r2SCAN+rVV10 gives SrTe in Cmcm, No. 63 a crystal density of 5.03 g/cm³, a decomposition energy ΔE_d (compound minus competing phases) of 153 meV/atom and a crystal binding energy relative to isolated atoms of 4.11 eV per atom. In experiments on SrTe (Fm-3m), the cohesive energy is 660 kJ/mol (heats of formation). In experiments on SrTe (rock-salt, Fm-3m), the density is 4.83 g/cm³. r2SCAN meta-GGA predicts that CrSi2 in Fddd, No. 70 has a calculated E_g^dir of 0.58 eV. When CrSi2 (P6222) is measured, the smallest direct gap is 0.67 eV (optical absorption). r2SCAN+U gives Li2FeF4 in Fdd2, No. 43 a calculated bandgap energy of 3.39 eV. r2SCAN meta-GGA gives La3AuO6 in P-1, No. 2 (spin-unpolarized) a ΔE_f of -2.84 eV per atom. r2SCAN+U+rVV10 gives V2O5 in C2/m, No. 12 a Young's modulus (Y) of 77 GPa. r2SCAN meta-GGA predicts that YCoZn4 in R3m has a modulus of elasticity in shear of 36.4 GPa and a Young's modulus (Y) of 96.6 GPa. r2SCAN+rVV10 predicts that Pd2HfTaSe6 in C2/m, No. 12 has an average volume per atom of 22.8 Å³ per atom. r2SCAN meta-GGA gives Ta in Cmmm, No. 65 (spin-unpolarized) a crystal density of 16.26 g/cm³, a crystal binding energy relative to isolated atoms of 7.93 eV per atom and a density of states at the Fermi level of 0.61 per eV per atom. Experimentally, Ta (Im-3m) has a density of 16.6 g/cm³ (bulk) and a cohesive energy of 186.9 kcal/mol (heat of atomization). r2SCAN meta-GGA predicts that the (010) facet of Fe3Co4 in C2/m, No. 12 has a γ_surf of 2.62 J/m^2. r2SCAN meta-GGA predicts that Hf2V5Ni3 in Pmma has a crystal density of 9.26 g/cm³, a decomposition energy ΔE_d (compound minus competing phases) of 63 meV/atom, a crystal binding energy relative to isolated atoms of 5.21 eV per atom and a density of states at the Fermi level of 0.77 per eV per atom. r2SCAN+rVV10 predicts that InNbRuS5 in P1, No. 1 has a crystal density of 4.64 g/cm³, a decomposition energy ΔE_d (compound minus competing phases) of 117 meV/atom and a crystal binding energy relative to isolated atoms of 4.77 eV per atom. r2SCAN+U predicts that Mo2O3 in Pbca, No. 61 has a calculated E_g^dir of 3.39 eV. r2SCAN meta-GGA predicts that MgAu in P42/mmc, No. 131 has a bulk modulus K of 95 GPa. r2SCAN+rVV10 gives Nb9VO25 in P4/n, No. 85 a net spin moment of 0.00 μB per atom. r2SCAN meta-GGA predicts that Mg3GeO5 in Cmcm, No. 63 has a net spin moment of 0.00 μB per atom. r2SCAN meta-GGA gives CaIn2TiO6 in R3, No. 146 a calculated E_g^dir of 1.93 eV. r2SCAN meta-GGA gives HoFeC2 in Cc, No. 9 a crystal density of 8.40 g/cm³, a decomposition energy ΔE_d (compound minus competing phases) of 19 meV/atom and a density of states at the Fermi level of 0.11 per eV per atom. r2SCAN meta-GGA gives WFeSi in Ama2, No. 40 a maximum local magnetic moment of 1.57 μ_B, a μ_0M_s of 0.00 T, a magnitude of the spin polarization at the Fermi level of 0.00 % and an energetic preference for ferromagnetism over the lowest-lying alternative ordering of -8 meV per magnetic atom. AMSET (on r2SCAN's bands) predicts that ZnTe in P6422, No. 181 has an electron mobility in the cell of 187.4 cm²/(V s) and a μ_p in the cell of 119.3 cm²/(V s). r2SCAN+rVV10 predicts that Mo2Te3 in R-3, No. 148 has a crystal density of 7.59 g/cm³, a decomposition energy ΔE_d (compound minus competing phases) of 103 meV/atom, a crystal binding energy relative to isolated atoms of 4.10 eV per atom and a density of states at the Fermi level of 0.29 per eV per atom. PBEsol+DMFT at 600 K with a fixed double counting, paramagnetic gives Sm5Co7BH9 in P4/nmm, No. 129 (double counting: fixed, bands: pbesol, kelvin: 600) (remark: 4f levels left out; 4f moments left out) a charge gap of the paramagnetic DMFT solution of 0.0 eV, an effective mass enhancement from dynamical mean-field theory of 2.62, a Sommerfeld coefficient γ per formula unit from DMFT of 210.4 mJ/(mol K²), a largest long-time local moment (z component, paramagnetic DMFT) of 1.09 μ_B and a largest instantaneous local magnetic moment along one axis from DMFT of 1.70 μ_B. r2SCAN meta-GGA gives TiGeO3 in R-3, No. 148 a modulus of elasticity in shear of 24 GPa and a Young's modulus (Y) of 58 GPa. HSE06 hybrid DFT gives K2TiSi3O9 in P63/m a calculated E_g^dir of 5.20 eV and a crystal density of 2.95 g/cm³. r2SCAN meta-GGA predicts that BaCrMoTe4 in P1, No. 1 has a ΔE_f of -0.80 eV per atom. the RPA on formation and cohesion (on r2SCAN's orbitals) predicts that InI in Cmcm, No. 63 has a RPA formation energy of -0.56 eV per atom and a cohesive energy E_coh from ACFDT-RPA of 2.39 eV per atom. In experiments on it, the formation enthalpy is -116 kJ/mol, or -0.601 eV/atom (298 K) and the cohesive energy is 2.35 eV per atom. r2SCAN+rVV10 gives ZrCoNi2P in Pmmn, No. 59 (remark: the magnetic order is undecided) a maximum local magnetic moment of 2.02 μ_B, a μ_0M_s of 0.43 T and a magnitude of the spin polarization at the Fermi level of 32 %. r2SCAN+rVV10 predicts that ZrO(CO3) in P-1, No. 2 has a calculated E_g^dir of 4.37 eV. r2SCAN meta-GGA predicts that Sr3NiPd8 in R3m, No. 160 has a crystal density of 8.50 g/cm³, a decomposition energy ΔE_d (compound minus competing phases) of 39 meV/atom, a crystal binding energy relative to isolated atoms of 4.06 eV per atom and a density of states at the Fermi level of 0.58 per eV per atom. r2SCAN+rVV10 predicts that Ru2SO6 in P-1, No. 2 has an average volume per atom of 12.8 Å³ per atom. a learned potential, on a structure that the potential relaxed and DFT didn't predicts that BaAl2P2Te in Imm2, No. 44 has a V_MLIP (MLIP-relaxed geometry, not DFT-relaxed) of 25.52 Å³ per atom, an E_f (MLIP energy and geometry, not DFT-relaxed) of -0.985 eV per atom and an energy relative to competing phases from a machine-learning potential, on a geometry optimized with the potential but not with DFT of 222 meV/atom. r2SCANh predicts that V(AsO3)(O2) in Cc, No. 9 has a calculated bandgap energy of 2.68 eV. r2SCAN+rVV10 predicts that FeMoSi2N4F2 in Cm, No. 8 has a bulk modulus K of 100 GPa.